formula & symmetry & system & method & remark & result \\
\hline
tetragonal NaS$_2$ & I-42d & - & r2SCAN with HSE06 band edges & only lower bounds & p-type pinning level above the valence band edge 0.18 eV \\
pseudowollastonite-type BaGeO3 & C2/c & O vacancy, site 8f at 0.22 0.41 0.39 & HSE06 & further charges may be stable & E(2+/+) - E$_{VBM}$ 1.25 eV; E$_{CBM}$ - E(2+/+) 4.17 eV; E(+/0) - E$_{VBM}$ 2.07 eV; E$_{CBM}$ - E(+/0) 3.35 eV \\